Crystal  Case  Method  Remark  Result
CH2CCC(a) → CH2C(a) + C2(a), CoSi2(110), Co/Si termination  -  harmonic transition-state theory on optB88-vdW//rev-vdW-DF2  the same calculation in rev-vdW-DF2 missed its lab check on barriers; the barrier may be too low, as DFT didn't follow the whole path  log₁₀ of the forward rate constant k_f (s⁻¹) at 200 °C -3.0; log₁₀ of the forward rate constant k_f (s⁻¹) at 300 °C -0.2; log₁₀ of the forward rate constant k_f (s⁻¹) at 400 °C 1.9; 300 °C reverse rate constant per site at unit coverages, log10(k/s⁻¹) 4.9
a-InGaZnO (In:Ga:Zn = 1:3:6)  Zn atom (with a share of the trapped electrons; neighbours O at 1.95, 2.15 and 2.17 Å; nearest metal Zn at 2.40 Å; 1.77 Å from the defect) at an O vacancy holding one H (charge -1; as H on metal; the missing O was bonded to 4 Zn; nearest metals Zn at 1.6 Å, Zn at 1.8 Å, Zn at 1.8 Å, Zn at 2.3 Å and Zn at 3.1 Å)  r2SCAN ΔSCF  not checked against measurements; a learned potential made the glass; metals trap two of the electrons, and in HSE06 such forms are almost never as stable as charge +1; without the cell's charged background, about 0.2 eV higher per unit of positive charge  core-electron binding energy shift ΔCEBE of Zn 2p from the Zn mean in the defect-free film 0.18 eV